r2SCAN meta-GGA predicts that hexagonal Pd3 Sn2 Y1 in P63/mmc has an average Y Bader charge of 1.78 e, an average Pd Bader charge of -0.81 e and an average Sn Bader charge of 0.32 e.
r2SCAN+rVV10 predicts that Rb3NaAu2As2 in Pm has an average Rb Bader charge of 0.73 e, an average Na Bader charge of 0.82 e, an average Au Bader charge of -0.55 e and an average As Bader charge of -0.96 e.
r2SCAN meta-GGA gives TiIrSn in Cm an average Ti Bader charge of 1.49 e, an average Ir Bader charge of -1.79 e and an average Sn Bader charge of 0.30 e.
r2SCAN meta-GGA predicts that arsenopyrite-type rhodium diphosphide in P21/c has an average Rh Bader charge of 0.01 e and an average P Bader charge of 0.00 e.
r2SCAN meta-GGA gives Y4Ag3 in I4/mmm an average Y Bader charge of 1.07 e and an average Ag Bader charge of -1.29 e.
r2SCAN meta-GGA gives tetragonal Fe1 Pd5 Zn4 in P4/mmm an average Fe Bader charge of 0.70 e, an average Pd Bader charge of -0.51 e and an average Zn Bader charge of 0.46 e.
r2SCAN+rVV10 gives Ge5SbTe4 in I4/mmm an average Ge Bader charge of 0.32 e, an average Sb Bader charge of -0.07 e and an average Te Bader charge of -0.39 e.
r2SCAN+rVV10 predicts that tetragonal Ba6 Bi4 O1 in P4/mnc has an average Ba Bader charge of 1.25 e, an average Bi Bader charge of -1.53 e and an average O Bader charge of -1.43 e.
r2SCAN+U predicts that triclinic O3 Ti1 V1 in P1 has an average Ti Bader charge of 2.29 e, an average V Bader charge of 1.66 e and an average O Bader charge of -1.31 e.
r2SCAN meta-GGA gives La2ScZnO in P4/mmm an average La Bader charge of 1.01 e, an average Sc Bader charge of 0.87 e, an average Zn Bader charge of -1.38 e and an average O Bader charge of -1.51 e.
r2SCAN+U gives β-chromium(III) phosphate an average Cr Bader charge of 1.98 e, an average P Bader charge of 3.88 e and an average O Bader charge of -1.47 e.
r2SCAN meta-GGA gives MgPt9Ga2 in P4/mmm an average Mg Bader charge of 1.66 e, an average Pt Bader charge of -0.40 e and an average Ga Bader charge of 0.99 e.
r2SCAN meta-GGA predicts that BaPd3Si2 in C2/m has an average Ba Bader charge of 1.23 e, an average Pd Bader charge of -0.60 e and an average Si Bader charge of 0.28 e.
r2SCAN meta-GGA predicts that trigonal Cu2 F9 Li1 Rb3 in P-3m1 has an average Rb Bader charge of 0.90 e, an average Li Bader charge of 0.93 e, an average Cu Bader charge of 1.58 e and an average F Bader charge of -0.76 e.
r2SCAN meta-GGA predicts that tetragonal Ag2 La1 Si2 in I4/mmm has an average La Bader charge of 1.56 e, an average Ag Bader charge of -0.35 e and an average Si Bader charge of -0.43 e.
r2SCAN meta-GGA predicts that orthorhombic Au2 Ga8 Pt3 in Cmmm has an average Pt Bader charge of -1.05 e, an average Au Bader charge of -1.04 e and an average Ga Bader charge of 0.65 e.
r2SCAN+rVV10 gives orthorhombic La2 Pd1 Se3 in Pnma an average La Bader charge of 1.79 e, an average Pd Bader charge of -0.24 e and an average Se Bader charge of -1.11 e.
r2SCAN+rVV10 predicts that rhombohedral Ca1 Se2 Sr1 in R-3m has an average Sr Bader charge of 1.49 e, an average Ca Bader charge of 1.51 e and an average Se Bader charge of -1.50 e.
r2SCAN+rVV10 gives rhombohedral Np1 Rb2 S6 Ta1 in R-3m an average Rb Bader charge of 0.85 e, an average Np Bader charge of 1.98 e, an average Ta Bader charge of 2.20 e and an average S Bader charge of -0.98 e.
r2SCAN+U predicts that orthorhombic Cs1 K2 O5 Pu1 in Immm has an average Cs Bader charge of 0.87 e, an average K Bader charge of 0.86 e, an average Pu Bader charge of 2.72 e and an average O Bader charge of -1.06 e.
r2SCAN meta-GGA gives cubic Nb6 Sb1 Te1 in Pm-3 an average Nb Bader charge of 0.38 e, an average Sb Bader charge of -1.11 e and an average Te Bader charge of -1.19 e.
r2SCAN meta-GGA gives trigonal P2 Sb2 Ti3 Zr1 in P3m1 an average Zr Bader charge of 1.56 e, an average Ti Bader charge of 1.40 e, an average Sb Bader charge of -1.11 e and an average P Bader charge of -1.78 e.
r2SCAN meta-GGA predicts that rhombohedral In2 Li3 Mg3 in R3m has an average Li Bader charge of 0.85 e, an average Mg Bader charge of 1.30 e and an average In Bader charge of -3.23 e.
r2SCAN meta-GGA gives TaW in P-1 an average Ta Bader charge of 0.44 e and an average W Bader charge of -0.44 e.